Computed values

crystal; space group; system; functional; remark; ⁴³Ca quadrupolar coupling constant C_Q [MHz]; Voronoi atomic spin population ρ [electrons]
GaN (gallium mononitride); -; (Ca_{Ga} + Mn_{Ga}) complex, charge 0, spin 3/2, about Cs symmetry, nucleus: Ca with 4 N at 2.21 to 2.29 Å, part of the defect, 3.17 Å from the atom with the most spin; DD-PBE0 on HSE06 geometries; -; -1.51; 0.003
β-Ga2O3; C2/m; Ca on Ga's site next to Fe on Ga's site, charge +1, spin 3/2, on the Ga site with 6 O at a mean 2.00 Å and the Ga site with 6 O at a mean 2.00 Å, about C1 symmetry, nucleus: Ca with 6 O at 2.14 to 2.35 Å, part of the defect, 3.13 Å from the atom with the most spin; DD-PBE0 on HSE06 geometries; the ground state is unsure; -4.34; 0.003